DFT results

GFN1-xTB (tight binding) predicts that Be<sub>3</sub>ZnSe<sub>4</sub> (P-43m, no. 215) (biaxially strained by +1.5% in the (110) plane) has an atomic volume of 19 Å3/atom. SCAN+rVV10 gives AuIn3 (Pmm2) an average DOS within approximately ±0.2 eV of the Fermi level of 0.405 states/eV per atom and a mean carrier speed at the Fermi energy of 13.00 10⁵ m/s. r²SCAN gives ordered AgGaS<sub>0.5</sub>Te<sub>1.5</sub> (C2, no. 5) (pressure: 1.5 GPa) (remark: without LO-TO splitting) an ω<sub>max</sub>(Γ) of 327 1/cm. r²SCAN predicts that Mg2C3 (Pnnm) has a calculated band-gap energy of 2.0 eV.